bixbyite In2O3 in Ia-3, tellurium replacing oxygen, M_tot = 0 μ_B at q = +2, M_tot = 1 μ_B at q = +1 / HISS (remark: one charge is never the lowest (negative U); the host also self-traps holes; such barriers missed their lab check, and real ones can be far lower) / classical capture barrier from the configuration-coordinate curves (hole capture at charge +1): 0.47 eV
diamond cubic Si, carbon-iron pair (C_Si–Fe_i), total magnetic moment 3 μB for q = +1 and 2 μB for q = 0, metastable configuration at q = +1 / DFT-HSE06 (remark: the pair isn't bound at some charges; such barriers missed their lab check, and real ones can be far lower) / classical capture barrier from the configuration-coordinate curves (electron capture at charge +1): 0.25 eV / Marcus capture barrier (electron capture at charge +1): 0.20 eV / Marcus capture barrier (hole capture at charge 0): 0.87 eV
monoclinic HfO2 in P21/c, Mg on Hf's site next to Ti on Hf's site, net spin 1 μB at charge -1 and 0 μB at charge -2 / DFT-r2SCAN (remark: one charge is never the lowest (negative U); the host also self-traps holes; from an extrapolated curve; such barriers missed their lab check, and real ones can be far lower) / classical capture barrier from the configuration-coordinate curves (hole capture at charge -2): 0.07 eV / Marcus capture barrier (hole capture at charge -2): 0.09 eV
HfZrO4 in Pc, Si on Hf's site next to a vacancy of O, on the O site with 2 Hf + 2 Zr neighbours at a mean 2.19 Å, net spin 1 μB at charge +1 and 0 μB at charge 0, in a metastable form at charge 0 / DFT-r2SCAN (remark: one charge is never the lowest (negative U); such barriers missed their lab check, and real ones can be far lower) / classical capture barrier from the configuration-coordinate curves (electron capture at charge +1): 0.03 eV / Marcus capture barrier (electron capture at charge +1): 0.02 eV
4H-SiC in P6_3mc, germanium-sulfur pair (Ge_Si–S_C), C(h) and Si(h) sites, M = 1 μB (q = +1) and 0 μB (q = 0) / HISS (remark: the pair isn't bound at some charges; from an extrapolated curve; such barriers missed their lab check, and real ones can be far lower) / classical capture barrier from the configuration-coordinate curves (electron capture at charge +1): 0.00 eV
monoclinic Ga2O3, zirconium-vacancy pair (Zr_Ga–v_Ga), at Ga sites with 4 O neighbors (average 1.84 Å) and 4 O neighbors (average 1.84 Å), spin moment 1 μB in the -1 charge state and 0 μB in the -2 charge state, with the -1 charge state in a metastable structure / HISS (remark: it has rearranged away from the named sites; one charge is never the lowest (negative U); such barriers missed their lab check, and real ones can be far lower) / classical capture barrier from the configuration-coordinate curves (electron capture at charge -1): 0.50 eV / Marcus capture barrier (electron capture at charge -1): 0.54 eV
zincite (ZnO), arsenic replacing oxygen, M_tot = 1 μ_B at q = 0, M_tot = 0 μ_B at q = -1 / DFT-r2SCAN (remark: such barriers missed their lab check, and real ones can be far lower) / classical capture barrier from the configuration-coordinate curves (electron capture at charge 0): 0.08 eV / Marcus capture barrier (electron capture at charge 0): 0.08 eV / Marcus capture barrier (hole capture at charge -1): 0.19 eV
3C-GaP, iridium replacing gallium, M_tot = 0 μ_B at q = +2, M_tot = 1 μ_B at q = +1 / DFT-r2SCAN (remark: such barriers missed their lab check, and real ones can be far lower) / classical capture barrier from the configuration-coordinate curves (hole capture at charge +1): 0.01 eV / Marcus capture barrier (hole capture at charge +1): 0.01 eV